| formula | case | functional | remark | nearest-neighbor Ag-Sb distance (charge state 0) [angstrom] | displacement of Ag from the lattice site in charge state 0 [angstrom] | nearest-neighbor Ag-Sb distance (charge state -1) [angstrom] | displacement of Ag from the lattice site in charge state -1 [angstrom] | nearest-neighbor Ag-Sb distance (charge state -2) [angstrom] | displacement of Ag from the lattice site in charge state -2 [angstrom] |
|---|---|---|---|---|---|---|---|---|---|
| InSb | Ag-for-In substitution | hybrid DFT (HSE06) | this charge state isn't settled | 2.69 | 0.07 | 2.70 | 0.05 | 2.69 | 0.04 |